Simulation summary

Crystal & Symmetry & Case & Theory & m*$_{cond}$ (electrons) [mₑ] \\
\hline
K2AuSb & Cmcm & carriers: electrons & a thermal average over PBEsol's bands (fitted to HSE06's, with spin-orbit coupling) & 0.35 \\